1. molybdenum chromium nitride MoCrN in P4/nmm: MACE-MPA-0 (machine-learned potential) formation energy -0.31 eV per atom
2. orthorhombic dinickel germanide, ε_biax = -0.75% in the (001) plane: LDA density of states within about 0.4 eV of the Fermi level 0.491 states/eV per atom
3. ZrSi₂O₆ in C222, ε_biax = +1.5% in the (010) plane: PET-MAD-S 1.6 (machine-learned potential) energy relative to the unstrained cell 3.092 meV/atom, mean in-plane stress, positive in tension 1.986 GPa
4. NaCuF2 in P4/mmm: PBE elastic constant C33 97.13 GPa, elastic constant C44 20.22 GPa
5. Ga₂B₂N₃As in Pmm2, P = 3 GPa: rVV10 lattice constant a 3.087 Å, lattice constant b 6.516 Å, lattice constant c 5.408 Å, density 4.244 g/cm³, mean distance to the nearest neighbour 1.720 Å, shortest distance from B to its first shell of neighbours 1.480 Å
6. calcium aluminum hafnium oxide CaAl₂HfO₆ in R32: r2SCAN+rVV10 mean electron effective mass 0.82 electron masses
7. cadmium manganese telluride Cd₃MnTe₄ in Pmm2, ε_biax = +3% in the (001) plane: LDA hole mass (harmonic mean over directions) 0.233 m_e, largest spin moment on one atom 4.354 μB
8. magnesium cadmium zinc oxide Mg₂CdZnO₄ in P3m1, ε_biax = -2% in the (112̄0) plane: PET-OMat-S (machine-learned potential) energy relative to the unstrained cell 5.301 meV/atom, mean in-plane stress, positive in tension -3.033 GPa